Calculated properties

Within LAK on r2SCAN geometries, InGaZnO4 (space group R3m) doped with 1.4×10²¹ cm⁻³ P on 11.1% of the Zn sites (Ga and Zn on separate crystal planes, periodically arranged neutral dopants, cell fixed to the undoped r2SCAN one, site point group m, spin-orbit interaction omitted) (remark: not checked against measurements; the host is distorted throughout the cell; another form is close in energy, and other methods may prefer it) is found to have an energy of the lowest split conduction-band-edge level in the doped crystal relative to the undoped edge of -0.968 eV, a spectral weight of the lowest level formed by splitting of the conduction band edge Ec of 29 %, a dopant-induced shift of the second-lowest CBM sublevel of 0.292 eV and a Bloch spectral weight of the next-to-lowest level of the split CB edge of 66 %.
Within LAK on r2SCAN geometries, anatase TiO2 (I41/amd) containing 1.8×10²¹ cm⁻³ substitutional W on Ti sites (6.25% site fraction) (periodic neutral impurities, r2SCAN lattice of the undoped host, spin-orbit coupling neglected) (remark: not checked against measurements; the conduction band edge is ill-defined) is found to have an energy change from undoped to doped crystal for the lowest majority-spin sublevel of the conduction band minimum of -0.414 eV, a spectral weight carried by the lowest component of the split majority-spin conduction band edge of 49 %, a 2nd-lowest majority-spin CBM sublevel shift (doped minus undoped) of 0.153 eV and a majority-spin spectral weight of the second-lowest level of the split bottom of the conduction band of 47 %.
Within r2SCAN, Sc-substituted GaP (F-43m, 3.12% Sc occupancy on the Ga site, 7.7×10²⁰ cm⁻³) (periodic neutral impurities, r2SCAN lattice of the undoped host, spin-orbit coupling neglected) (remark: not checked against measurements) is found to have an energy of the lowest split conduction-band-edge level in the doped crystal relative to the undoped edge of -0.129 eV, a spectral weight of the lowest level formed by splitting of the conduction band edge Ec of 71 %, a dopant-induced shift of the second-lowest CBM sublevel of 0.140 eV and a Bloch spectral weight of the next-to-lowest level of the split CB edge of 13 %.
Within TASK on r2SCAN geometries, Ga-substituted ZnTe (F-43m, 3.12% Ga occupancy on the Zn site, 5.6×10²⁰ cm⁻³) (periodic doping, neutral charge state, lattice vectors held at pristine r2SCAN+rVV10 values, SOC off) (remark: not checked against measurements; the conduction band edge is ill-defined) is found to have a shift due to doping of the lowest-lying minority-spin state of the split conduction band minimum (CBM) of -0.504 eV, a minority-spin spectral weight of the lowest CBM sublevel of 22 %, a shift of the second-lowest minority-spin CBM-derived level upon doping of 0.038 eV and a minority-spin spectral weight carried by the second-lowest level arising from the splitting of the conduction band minimum (CBM) of 74 %.
Within r2SCAN, AlN (P63mc) with S on 1.39% of the N sites (6.7×10²⁰ cm⁻³) (periodic array of neutral dopants, at the undoped r2SCAN lattice, site symmetry m, no spin-orbit coupling) (remark: not checked against measurements) is found to have an energy change from undoped to doped crystal for the lowest majority-spin sublevel of the conduction band minimum of -1.007 eV, a spectral weight carried by the lowest component of the split majority-spin conduction band edge of 13 %, a 2nd-lowest majority-spin CBM sublevel shift (doped minus undoped) of 0.101 eV and a majority-spin spectral weight of the second-lowest level of the split bottom of the conduction band of 84 %.
MgZnO2(Pmc21):Mo_Zn 12.5%, 2.6×10²¹ cm⁻³ (ordered alloy, periodic neutral dopants, undoped r2SCAN lattice, site symmetry m, no SOC) was studied in r2SCAN (remark: not checked against measurements; the host is distorted throughout the cell; another form is close in energy, and other methods may prefer it; the conduction band edge is ill-defined), where its shift due to doping of the lowest-lying minority-spin state of the split conduction band minimum (CBM) equals -1.445 eV, its minority-spin spectral weight of the lowest CBM sublevel equals 33 %, its shift of the second-lowest minority-spin CBM-derived level upon doping equals 1.206 eV, its minority-spin spectral weight carried by the second-lowest level arising from the splitting of the conduction band minimum (CBM) equals 40 %, its shift upon doping of the third-lowest split CB-edge level, spin-minority equals 1.890 eV and its minority-spin spectral weight of the third-lowest level of the split bottom of the conduction band equals 11 %.
Within LAK on r2SCAN geometries, MgZnO2 (Pmc21) with Sn on 3.12% of the Zn sites (6.6×10²⁰ cm⁻³) (ordered alloy, periodic array of neutral dopants, at the undoped r2SCAN lattice, no spin-orbit coupling) (remark: not checked against measurements; the conduction band edge is ill-defined) is found to have an energy of the lowest split conduction-band-edge level in the doped crystal relative to the undoped edge of -1.025 eV, a spectral weight of the lowest level formed by splitting of the conduction band edge Ec of 31 %, a dopant-induced shift of the second-lowest CBM sublevel of 0.336 eV and a Bloch spectral weight of the next-to-lowest level of the split CB edge of 68 %.
In-substituted CdTe (F-43m, 3.12% In occupancy on the Cd site, 4.5×10²⁰ cm⁻³) (periodic doping, neutral charge state, lattice vectors held at pristine r2SCAN+rVV10 values, SOC off) was studied in TASK on r2SCAN geometries (remark: not checked against measurements; its carriers are neither clearly free nor bound; the conduction band edge is ill-defined), where its energy change from undoped to doped crystal for the lowest majority-spin sublevel of the conduction band minimum equals -0.459 eV, its spectral weight carried by the lowest component of the split majority-spin conduction band edge equals 44 %, its 2nd-lowest majority-spin CBM sublevel shift (doped minus undoped) equals 0.221 eV and its majority-spin spectral weight of the second-lowest level of the split bottom of the conduction band equals 53 %.